First-principles data

mTASK run on Na2MgSnSe4 (100) [No. 82], 6.9 Å thick film finished: calculated band gap = 3.10 eV
r2SCAN run on ordered Hf0.5Ti0.5Si0.5Ge0.5 (010) [No. 11], 5.5 Å thick film finished: mean distance to the nearest neighbour = 2.535 Å, distance between the film's outermost nuclei = 4.110 Å, shortest distance between two atoms = 2.387 Å
PBEsol run on ordered Mg0.25Hg0.75Se0.125S0.125Te0.75 [No. 6] finished: formation energy = -0.37 eV per atom
HSE06 run on LaScNi2Ga2 [No. 164], neutral Vac_Sc, calculated in a cell of 24 atoms finished: density of states within about 0.4 eV of the Fermi level = 0.622 states/eV per atom